## trigonal CuBaSO6 (P312, #149)
DFT (PBEsol) results
ΔE_f: -1.34 eV per atom

## monoclinic iron platinum arsenide (FePtAs6) (C2/m, #12)
r2SCAN meta-GGA results
ΔE_f: -0.32 eV per atom

## monoclinic ordered In1.5Al0.5NSb (Cm, #8)
optB88-vdW results
remark: doubtful: it includes the strain energy of another functional's geometry
ΔE_f: -0.06 eV per atom

## trigonal Pb7SiC4 (P3m1, #156)
r2SCAN meta-GGA results
ΔE_f: 0.78 eV per atom

## tetragonal Ru2NdAsP (I4mm, #107)
DFT (PBEsol) results
ΔE_f: -0.91 eV per atom

## tetragonal intermetallic NdPd2Sn2 (I4/mmm, #139)
DFT (PBEsol) results
ΔE_f: -0.71 eV per atom

## monoclinic OsAsP (P2/m, #10)
RPA@r2SCAN results
ΔE_f: -0.37 eV per atom

## trigonal ordered In0.25Al0.75P0.75As0.25 (P3m1, #156)
r2SCAN meta-GGA results
ΔE_f: -0.60 eV per atom

## rhombohedral ordered CaPtSi0.75Ge0.25 (R3, #146)
r2SCAN meta-GGA results
ΔE_f: -1.04 eV per atom

## K5AuO2Se (P4/mmm)
r2SCAN meta-GGA results
ΔE_f: -1.24 eV per atom

## Mg4Au3Sn (R-3m)
HSE06 hybrid DFT results
remark: doubtful: it includes the strain energy of another functional's geometry
ΔE_f: -0.44 eV per atom

## tetragonal intermetallic ScTa2Ga4 (I4/mmm, #139)
MACE-MPA-0 (machine-learned potential) results
ΔE_f: -0.35 eV per atom

## orthorhombic Al2GaBSb4 (Imm2, #44)
DFT (PBEsol) results
ΔE_f: 0.38 eV per atom

## ZrFe2In5 (I4/mmm)
PET-OMat-S (machine-learned potential) results
ΔE_f: 0.06 eV per atom

## MgHgSe2 (C2/c)
HSE06 hybrid DFT results
remark: doubtful: it includes the strain energy of another functional's geometry
ΔE_f: -0.78 eV per atom

## tetragonal cesium rubidium rhenium oxide (CsRb2ReO4) (I-42m, #121)
DFT (PBEsol) results
ΔE_f: -1.68 eV per atom

## tetragonal NdTeF (P4/nmm, #129)
DFT (PBEsol) results
ΔE_f: -2.56 eV per atom

## tetragonal GeTe2 (P4_12_12, #92)
MACE-MPA-0 (machine-learned potential) results
remark: doubtful: it relaxed to a cell whose proportions differ from the given one's by over 8%
ΔE_f: 0.02 eV per atom

## ScWCr (Imma)
DFT (PBEsol) results
ΔE_f: 0.11 eV per atom

## YCuSi (P63/mmc)
rev-vdW-DF2 results
ΔE_f: -0.71 eV per atom

## monoclinic intermetallic Pd4AuIn (C2/m, #12)
DFT-LDA results
remark: doubtful: it includes the strain energy of another functional's geometry
ΔE_f: -0.29 eV per atom

## Ni2Cu3Pt3Al2 (Pm)
MACE-MPA-0 (machine-learned potential) results
ΔE_f: -0.26 eV per atom

## orthorhombic copper bismuth telluride (CuBiTe3) (Cmc2_1, #36)
vdW-DF3-opt2 results
ΔE_f: -0.04 eV per atom

## CeNi2Al3 (P6/mmm)
DFT-LDA results
ΔE_f: -0.58 eV per atom

## hexagonal barium gold silicide (BaAu2Si) (P6_3/mmc, #194)
DFT-LDA results
remark: doubtful: it includes the strain energy of another functional's geometry
ΔE_f: -0.47 eV per atom

## tetragonal titanium niobium germanide (Ti2NbGe2) (P4/mbm, #127)
HSE06 hybrid DFT results
ΔE_f: -0.72 eV per atom

## Sr2ZnO3 (P-3m1)
DFT (PBEsol) results
ΔE_f: -2.24 eV per atom

## trigonal ordered In2.5Al0.5P2Bi (P3m1, #156)
r2SCAN meta-GGA results
ΔE_f: -0.22 eV per atom

## trigonal intermetallic AuCuIn2Bi4 (P3m1, #156)
DFT (PBEsol) results
ΔE_f: 0.03 eV per atom

## ScHfAs (P4/nmm)
r2SCAN meta-GGA results
ΔE_f: -0.98 eV per atom

## tetragonal intermetallic Mg5Pd4Co (P4/mmm, #123)
HSE06 hybrid DFT results
remark: doubtful: it includes the strain energy of another functional's geometry
ΔE_f: -0.62 eV per atom

## triclinic C10H12N4O5S (P1, #1)
rVV10 results
ΔE_f: -0.41 eV per atom